We ran vdW-DF2 on Al2WTi2 [P4/mbm] and found that its enthalpy of formation is -0.2 eV atom⁻¹.

When Sc5In4Sn [P4/mmm] is calculated with r2SCAN, the enthalpy of formation is -0.5 eV atom⁻¹.

When strontium iron niobate (Sr2FeNbO6) [Fm-3m] is calculated with LAK (remark: doubtful: it includes the strain energy of another functional's geometry), the enthalpy of formation is -3.0 eV atom⁻¹.

We ran HSE06 on TiCu2Ag2S4 [I-42m] and found that its enthalpy of formation is -0.7 eV atom⁻¹.